Computed values

Task: estimate the r2SCAN+rVV10 on r2SCAN geometries result for brittle cleavage along a (100) sheet of Ge solutes occupying Si lattice sites in elemental silicon (Si) [Fd3̄m] (1 Ge per 4 primitive in-plane unit cells (planar density 1.69 × 10¹⁴ cm⁻²), electrically neutral cell, fracture plane between layers initially 1.36 Å apart) (remark: not checked against measurements).
Answer: change in work of separation per Ge solute atom vs. the undoped crystal, without surface relaxation -0.57 eV, critical stress σc for rigid cleavage, estimated at the r²SCAN peak-stress opening 32.9 GPa and relative change in peak traction compared with the pure crystal, estimated at the r2SCAN peak opening -2.9 %

Q: What does PBEsol on rescaled r2SCAN geometries give for cleavage through a sheet of Ge on Ag sites in the (111) plane of Ag [Fm-3m] (3.42 Ge per nm² or 1 per 4 primitive cells of the plane, neutral cell, cut between atomic planes 2.37 Å apart) (remark: not checked against measurements)?
A: The change in work of separation per Ge solute atom vs. the undoped crystal, without surface relaxation is -0.34 eV, the critical stress σc for rigid cleavage, estimated at the r²SCAN peak-stress opening is 13.1 GPa and the relative change in peak traction compared with the pure crystal, estimated at the r2SCAN peak opening is -8.4 %.

Q: What does r2SCAN+rVV10 on r2SCAN geometries give for cleavage through a sheet of Ge on Cu sites in the (111) plane of Cu [Fm-3m] (4.52 Ge per nm² or 1 per 4 primitive cells of the plane, neutral cell, cut between atomic planes 2.06 Å apart) (remark: not checked against measurements)?
A: The change in work of separation per Ge solute atom vs. the undoped crystal, without surface relaxation is -0.84 eV, the critical stress σc for rigid cleavage, estimated at the r²SCAN peak-stress opening is 20.4 GPa and the relative change in peak traction compared with the pure crystal, estimated at the r2SCAN peak opening is -15.1 %.